According to DFT-r2SCAN, Au$_{12}$V$_{36}$C$_{25}$ (C2/m) has a ΔH$_{f}$ of -0.53 eV atom⁻¹. At the DFT-r2SCAN level, TiSr$_{2}$GeO$_{6}$ (Fm-3m) shows a self-trapping energy for holes of 0.20 eV and a separation between the STH level and the top of the valence band of 1.21 eV.